amorphous HfO2 with 6.7 OH per nm², surface Hf atom (bonded to 6 O, and to O of the adsorbate; 3.2 Å below the adsorbate-free surface's top heavy atom) beside reacted HCOOH (split into CHO2 (on Hf) and H (on O)), coverage 0.84 per nm² by r2SCAN on r2SCAN+rVV10 geometries (remark: one small patch, and a learned potential made the glass; other products may be lower) → initial-state Bader charge of Hf (no core hole) 2.65 e, Q_Bader of Hf (final state, incl. core-hole charge) 2.80 e
bare TiN(100), tetrakis(dimethylamido)zirconium adsorbed on a full inhibitor layer of acetylacetone (enol) (bound by Hacac → C5H7O2* + ½ H2; 3.4 per nm²), less one molecule per cell,, 1.78 nm² cell by transition-state theory on optB88-vdW//r2SCAN+rVV10 (remark: not checked against measurements; with estimated vibrations) → Arrhenius activation energy for molecular desorption (250 °C) 0.78 eV, log10(k_des/s⁻¹) for molecular desorption at 150 °C 9.6, log10(k_des/s⁻¹) for molecular desorption at 250 °C 11.4, log10(k_des/s⁻¹) for molecular desorption at 350 °C 12.6
C (Fd-3m), glide on (111) with slip vector 1/6[11-2], glide set, free-hole concentration of 10×10²⁰ cm⁻³ by DFT-r2SCAN (remark: not checked against measurements) → γ_us (normal relaxation only) 5298 mJ/m², position of the unstable stacking fault as a fraction of the slip vector (normal relaxation only) 0.5, τ_max (relaxed only along the normal) 109.42 GPa, generalised stacking fault energy at complete slip, with relaxation restricted to the normal direction 288 mJ/m²
pristine (100) surface of TiC, HfCl4 adsorbed on a full inhibitor layer of butanethiol (bound by BuSH → C4H9S* + H*; 2.5 per nm²), less one molecule per cell,, 1.21 nm² supercell by transition-state theory on rev-vdW-DF2//r2SCAN+rVV10 (remark: not checked against measurements; with estimated vibrations) → Arrhenius activation energy for molecular desorption (250 °C) 2.62 eV, log10(k_des/s⁻¹) for molecular desorption at 150 °C -13.5, log10(k_des/s⁻¹) for molecular desorption at 250 °C -7.5, log10(k_des/s⁻¹) for molecular desorption at 350 °C -3.5
W(110) with a (2×1) overlayer of 0.5 ML O in threefold hollow sites, reaction HfCp(NMe2)3 → Hf(C5H5)(NMe2)2* + NMe2* (HfCp(NMe2)3 = (cyclopentadienyl)tris(dimethylamido)hafnium), cell footprint 1.13 nm², gas pressure set to 10 Pa by transition-state theory on r2SCAN+rVV10 (remark: this method missed its lab check on sticking probabilities; crowded by its periodic images; no saddle was found) → log10 of the forward rate per site in s⁻¹ at 250 °C, ignoring the reverse reaction 4.1
(21-33) twin grain boundary in WC-structure TaN by DFT-r2SCAN (remark: not checked against measurements) → perfect-crystal cleavage energy for the planes of the boundary 6.72 J m⁻²
CrB-type TaB by r2SCAN with spin–orbit coupling (remark: not checked against measurements) → ballistic conductance per unit area across the (001) plane 0.485 ×10¹⁵ S/m², ballistic conductance per unit area across the (100) plane 0.383 ×10¹⁵ S/m², ballistic conductance per unit area across the (010) plane 0.478 ×10¹⁵ S/m², ballistic conductance per unit area across the (110) plane 0.399 ×10¹⁵ S/m², ballistic conductance per unit area across the (101) plane 0.426 ×10¹⁵ S/m², ballistic conductance per unit area across the (011) plane 0.486 ×10¹⁵ S/m²
gaseous Mo(PhMe)2, p = 10 Pa, p(N2) = 100 Pa by unimolecular rate theory on PBE0-D3(BJ) (remark: the same calculation in ωB97M-V missed its lab check on main-group rates) → log k upper limit (base 10, k in s⁻¹) for total one-step unimolecular decomposition at 100 °C -28.1, log k upper limit (base 10, k in s⁻¹) for total one-step unimolecular decomposition at 200 °C -17.8, log k upper limit (base 10, k in s⁻¹) for total one-step unimolecular decomposition at 300 °C -11.1, log k upper limit (base 10, k in s⁻¹) for total one-step unimolecular decomposition at 400 °C -6.5, T(k_tot,upper = 0.01 s⁻¹) for one-step unimolecular decomposition 535 °C
a-SiO2 with a surface OH coverage of 4.1 per nm², reaction [C2H3O2]* + Mo(NtBu)2(NMe2)2 → NMe2* + [C2H3O2]Mo(NtBu)2(NMe2) (Mo(NtBu)2(NMe2)2 = bis(tert-butylimido)bis(dimethylamido)molybdenum) at a full inhibitor layer of acetic acid (bound by AcOH + OH* → C2H3O2* + H2O; 3.4 per nm²), 1.45 nm² supercell by HSE06-D3(BJ)//r2SCAN+rVV10 (remark: not checked against measurements; one patch of a glass that a learned potential made; the slab has a lower form) → reaction energy before product desorption, relative to the separated reactants -0.82 eV, ΔE_r for non-interacting reactants going to non-interacting products 0.20 eV
an uncharged 180° domain wall in a CuInP2S6-type monolayer of CuInP2Se6, at +4% biaxial strain, started between two rows of mobile ions, two walls per 2 cells by r2SCAN+rVV10 (remark: not checked against measurements; the wall may be at a saddle, and functionals differ widely) → domain-wall energy per unit length (negative when stripes are favoured) -9.58 meV/Å, max. polar off-centering between DWs divided by the monodomain value 1.03
hydroxylated (0001) surface of α-Al2O3 at a bridging OH coverage of 15.3 nm⁻², band of the bend of OH bonded to two Al (the 2nd highest in wavenumber of 3 such; one mode per cell) at the reacting site before the step O-H* + MoF6 → O-MoF5* + HF, cell area 1.4 nm² by r2SCAN+rVV10 (remark: not checked against measurements; less sure, as it couples to atoms that were held) → infrared intensity per cell for polarization perpendicular to the surface 0.0 km/mol
amorphous gallium-zinc oxide (1:5 Ga:Zn), Ga atom (neighbours O at 1.81, 1.84 and 1.91 Å; H at 1.59 Å; nearest metal Zn at 2.87 Å; 1.59 Å from the defect) at an O vacancy holding two H (charge 0; as two H on metals; the missing O was bonded to 2 Ga and 1 Zn; nearest metals Ga at 1.7 Å, Zn at 1.9 Å, Ga at 2.9 Å, Zn at 3.4 Å and Zn at 3.6 Å) by DFT-r2SCAN (remark: such values missed their lab check; a learned potential made the glass; includes a lasting rearrangement of the glass) → NQCC C_Q for Ga-71 19.6 MHz, η (EFG) 0.23
bare, unpassivated (110) RuAl, F atom (bonded to C; one of 6 alike) of intact adsorbed hexafluorobutadiene, coverage 1.00 × 10¹⁴ cm⁻² by PBEsol ΔSCF on r2SCAN+rVV10 geometries (remark: not checked against measurements; at best metastable, as a reacted form is lower) → ΔE_B(F 1s) vs. C4F6(g) (F bound to C, 1.31 Å from its heavy neighbor) after adding the work function Φ of the adsorbate-free surface -3.97 eV
polar orthorhombic (Pca21) ZrO2 with Lu on 6.25% of the cation sites and compensating vacancies on 1.56% of the O sites, (111) thin film under +2% epitaxial strain, equal biaxial, one Zr30Lu2O63 SQS supercell, single-domain, Cartesian 1 along the longest lattice vector of the polar cell, 3 along +P with fluorite as the zero of polarization by DFT-PBEsol (remark: not checked against measurements) → elastic constant C11 285 GPa, elastic constant C22 351 GPa, elastic constant C33 353 GPa, elastic constant C23 112 GPa, elastic constant C13 83 GPa, elastic constant C12 107 GPa
Cl on Bi's site in free-standing monolayer BiOCl by r2SCAN+rVV10 (remark: one charge is never the lowest in HSE06 (negative U); such values missed their lab check) → (0/-) acceptor level above the valence band 1.38 eV, (0/-) acceptor level below the conduction band 1.82 eV, (0/-1) charge transition level relative to the vacuum level -6.34 eV
GaN, complex formed by a Ga vacancy defect and a H interstitial (Vac(Ga)–H(i)), charge -1, spin 1/2, about C1 symmetry, nucleus: Ga with 4 N at 1.92 to 1.95 Å, 1.94 Å from the atom with the most spin by DD-PBE0 on HSE06 geometries (remark: the sign means little, as η is near 1) → e²qQ/h for ⁶⁹Ga 10.6 MHz
gaseous CH2BrCH2 by ωB97M-V//ωB97X-D3(BJ) (remark: not checked against measurements) → adiabatic electron affinity (AEA) with the anion as a loose complex of fragments 3.18 eV
gas-phase reaction Al(CH3CH(CH2)CH3)2Cp → AlH(CH3CH(CH2)CH3)Cp + CH3C(CH2)CH3 by transition-state theory on r2SCAN-D4//PBE0-D3(BJ) with Lindemann falloff (remark: the same calculation in ωB97M-V missed its lab check on main-group rates) → common logarithm of the gas-phase rate coefficient in s⁻¹ at 300 °C, N2 pressure 100 Pa 2.4
conversion of the SiCl2OC(CH3)(CHC(CH3)(O)) adsorbate to acetylacetonate and SiCl2 adspecies at the Si-terminated (011) face of PtSi (Miller indices for a unit cell with b < a < c), acac: acetylacetonate by harmonic transition-state theory on rev-vdW-DF2 (remark: this method missed its lab check on barriers; the barrier may be far too high, as the path may not begin at the reactant's lowest pose) → decadic logarithm of the forward rate coefficient in s⁻¹ at 200 °C -1.9, decadic logarithm of the forward rate coefficient in s⁻¹ at 300 °C 0.9, decadic logarithm of the forward rate coefficient in s⁻¹ at 400 °C 2.9, log10 of the site-normalized backward rate constant in s⁻¹ at unit coverages, 300 °C 6.0
gaseous InH(OH), name: hydrido(hydroxo)indium by ωB97X-D3(BJ) → stockholder (Hirshfeld) charge on In 0.43 e, Hirshfeld (stockholder) charge of the terminal H directly attached to the central In -0.12 e, sum of Hirshfeld atomic charges over the OH ligand -0.31 e, integrated spin density on the In atom (Hirshfeld partitioning) 0.70, Hirshfeld spin population ρ_spin of the single-atom H substituent on the central In 0.18, spin population (Hirshfeld) of the hydroxido ligand 0.12
interstitial H in a non-crystalline In-Ga-Zn mixed oxide (In:Ga:Zn = 2:1:1 by moles of metal), q = +1, O–H group with O–In = 2.17, 2.29, 2.37 Å and H···O = 1.89 Å to the next O by DFT-r2SCAN (remark: a learned potential made the glass; this method's wavenumbers just missed their lab check) → O-H stretching mode frequency (harmonic) 3342 cm^-1, O-H bond length 0.986 Å, q_Bader(H) 0.60 e
[Sn(C2O4)(H2O)2]⁰(aq), distorted seesaw, singlet, ligand bound by 2 carboxyl O; ligand, in any protonation state: oxalate by ωB97M-V/SMD//B3LYP-D4 with no outer waters → intrinsic atomic orbital (IAO) charge of the Sn atom 1.21 e, intrinsic atomic orbital charge on the oxalate ligand -1.47 e, mean IAO partial charge on the H₂O ligands 0.13 e, charge of the most positive hydrogen atom in the intrinsic atomic orbital basis 0.430 e
process MnOCl(g) + e⁻ → MnO(g) + Cl⁺(g) + 2e⁻ by ωB97M-V//ωB97X-D3(BJ) (remark: not checked against measurements; spin-contaminated) → reaction threshold energy from thermochemistry at 0 K 16.86 eV
M-phase (P21/c) Hf0.5Zr0.5O2 (-101) film with 8 layers of metal ions and vacuum on both sides, alternating Hf/Zr layers, NH substituted for O at 3 site(s) per 35 Å² cell on each side by one-shot HSE06 on r2SCAN+rVV10 orbitals and geometries (remark: not checked against measurements; sensitive to the arrangement of H) → change in ionization potential relative to the bare film (from the bulk VBM, averaged over both surfaces) -1.24 eV